{"compound": "Tl2Cu2HfS4", "space_group": "C2/m", "method": "DFT (r2SCAN)", "remark": "doubtful", "electron band mass [m_0]": 0.46}
{"compound": "La2NiCuGe4", "space_group": "C2", "system": "germanium-site gallium (site 2 of 4), 1 in every 16 substituted", "method": "hybrid DFT (HSE06)", "density of states within about 0.4 eV of the Fermi energy [states/eV per atom]": 0.273}
{"compound": "V2W6CN7", "space_group": "P3m1", "system": "nitrogen-site sulfur (site 3 of 7), 14.3% S doping", "method": "DFT-PBEsol", "density of states within about 0.4 eV of the Fermi energy [states/eV per atom]": 0.432}
{"compound": "Sr3NiAg", "space_group": "P-1", "method": "r2SCAN+rVV10", "density of states within about 0.4 eV of the Fermi energy [states/eV per atom]": 0.821}